Simulation summary

SrMg4 (space group I4/m) was studied in r2SCAN meta-GGA, where its density of states within about 0.2 eV of the Fermi level equals 0.438 states/eV per atom.
Within HSE03, the (1 0 1) facet of tetragonal W2Mo (space group #139) (11.9 Å film) is found to have a density of states within about 0.2 eV of the Fermi level of 0.619 states/eV per atom.
A (110)-oriented film of Pt8Pd (about 12 Å thick ({100} on the underlying cubic axes), with Ir for the outermost Pt) was studied in DFT (PBEsol), where its density of states within about 0.2 eV of the Fermi level equals 1.546 states/eV per atom.
The (1 0 0) facet of tetragonal VCu2 (space group #139) (8.8 Å film) was studied in DFT (PBEsol), where its density of states within about 0.2 eV of the Fermi level equals 0.829 states/eV per atom, its spin polarisation near the Fermi level equals -12.71 % and its largest spin moment on one atom equals 0.838 μB.
tetragonal AgCu5Zn4 (space group #123) was studied in r2SCAN+rVV10, where its density of states within about 0.2 eV of the Fermi level equals 0.252 states/eV per atom.
Within HSE06 hybrid DFT, the (100) surface of MgPt2Al (space group I4/mmm) (4.1 Å film) (remark: doubtful) is found to have a density of states within about 0.2 eV of the Fermi level of 0.403 states/eV per atom.
tetragonal Zr5Te4 (space group #87) was studied in HSE06 hybrid DFT, where its density of states within about 0.2 eV of the Fermi level equals 0.512 states/eV per atom.
A (10-10)-oriented film of Zr2NiZn3 (about 9 Å thick (on the ordered crystal's own axes), with Li for the outermost Zn) was studied in BEEF-vdW, where its density of states within about 0.2 eV of the Fermi level equals 0.815 states/eV per atom, its spin polarisation near the Fermi level equals -0.35 % and its largest spin moment on one atom equals 0.457 μB.
The (0 1 0) facet of monoclinic In4Bi (space group #12) (9.4 Å film) was studied in WC, where its density of states within about 0.2 eV of the Fermi level equals 0.509 states/eV per atom.
Within HSE06 hybrid DFT, a (11-20)-oriented film of La2PdCuO6 (about 8 Å thick, with S for the outermost O) (remark: doubtful: a missing or small moment may come from starting with too little spin, or none) is found to have a density of states within about 0.2 eV of the Fermi level of 0.136 states/eV per atom.
The (10-10) facet of hexagonal Hf3IrAl3Si2 (space group #189) (5.7 Å film) was studied in optB88-vdW, where its density of states within about 0.2 eV of the Fermi level equals 0.444 states/eV per atom.
Within HISS, hexagonal InVSe2 (space group #187) is found to have a density of states within about 0.2 eV of the Fermi level of 0.390 states/eV per atom and a mean Fermi velocity of 4.964 10⁵ m/s.
The (11-20) surface of NiAgCu4 (space group P-3m1) (7.8 Å film) was studied in DFT (PBEsol), where its density of states within about 0.2 eV of the Fermi level equals 0.516 states/eV per atom and its spin polarisation near the Fermi level equals -19.82 %.
A (110) film of MgAuSb (about 11 Å thick (on the ordered crystal's own axes), with Zn for the outermost Mg) was studied in HSE06 hybrid DFT, where its density of states within about 0.2 eV of the Fermi level equals 0.152 states/eV per atom.
Within DFT (PBEsol), Hf5Ru4Ni (space group P4/mmm) is found to have a density of states within about 0.2 eV of the Fermi level of 0.604 states/eV per atom, a shear modulus (Hill average) of 84.40 GPa, a Young's modulus (Hill average) of 221.9 GPa, an elastic constant C11 of 351.9 GPa, an elastic constant C12 of 119.4 GPa and an elastic constant C13 of 144.2 GPa.
The (10-10) surface of Hf3RhPd2Al3 (space group P-62m) (12.4 Å film) was studied in r2SCAN+D3(BJ)-ATM, where its density of states within about 0.2 eV of the Fermi level equals 0.613 states/eV per atom.
Within DFT (PBEsol), a (11-20)-oriented film of La2NiCuO6 (about 11 Å thick, with N for the outermost O) is found to have a density of states within about 0.2 eV of the Fermi level of 0.393 states/eV per atom, a spin polarisation near the Fermi level of -40.43 % and a largest spin moment on one atom of 0.788 μB.
Within N12, a (110) film of TiRh8 (about 11 Å thick ({100} on the underlying cubic axes), with Ru for the outermost Rh) is found to have a density of states within about 0.2 eV of the Fermi level of 1.432 states/eV per atom.
The (110) surface of Hf3ZrCo2 (space group Pmc21) (3.8 Å film) was studied in HISS, where its density of states within about 0.2 eV of the Fermi level equals 0.925 states/eV per atom.
Within rVV10, a 2D sheet of monoclinic Ta2W3S10 (space group #8) (2 layers) is found to have a density of states within about 0.2 eV of the Fermi level of 0.350 states/eV per atom.
Within HSE12, the (100) surface of TiPd5Cu2 (space group I4/mmm) (9.8 Å film) is found to have a density of states within about 0.2 eV of the Fermi level of 0.222 states/eV per atom.
Within optPBE-vdW, a (001)-oriented film of Pd8Al (about 8 Å thick, with In for the outermost Al) is found to have a density of states within about 0.2 eV of the Fermi level of 1.186 states/eV per atom.
Within rev-vdW-DF2, the (1 1 0) facet of cubic Mg2YAg (space group #216) (12.4 Å film) is found to have a density of states within about 0.2 eV of the Fermi level of 0.799 states/eV per atom.
The (11-20) facet of hexagonal TaSnSe2 (space group #187) (10.2 Å film) was studied in DFT (PBEsol) (remark: doubtful), where its density of states within about 0.2 eV of the Fermi level equals 0.428 states/eV per atom.